Stillinger-Weber (force field) run on CdZnS2 (Pmc21, #26) (remark: without LO-TO splitting) finished: highest phonon wavenumber at q = 0 (without LO–TO splitting) = 453 cm^-1
DFT-PBE run on ScSn2TaO6 (Pmm2, #25) (remark: without LO-TO splitting) finished: highest phonon wavenumber at q = 0 (without LO–TO splitting) = 776 cm^-1